La2MgAl7 (space group P-4m2) | DFT-r2SCAN | reflectance at 450 nm 63 % | reflectance at 550 nm 59 % | reflectance at 633 nm 60 % | reflectance at 650 nm 60 %
tetragonal MgRu₂Ga₂ (space group No. 127) | DFT-r2SCAN | reflectance at 450 nm 43 % | reflectance at 550 nm 53 % | reflectance at 633 nm 60 % | reflectance at 650 nm 59 %
monoclinic Ca₂AuGa₂ (space group No. 12) | DFT-r2SCAN | reflectance at 450 nm 52 % | reflectance at 550 nm 54 % | reflectance at 633 nm 60 % | reflectance at 650 nm 59 %
hexagonal Y₃PtAu₂In₃ (space group No. 189) | DFT-r2SCAN | reflectance at 450 nm 50 % | reflectance at 550 nm 51 % | reflectance at 633 nm 54 % | reflectance at 650 nm 54 %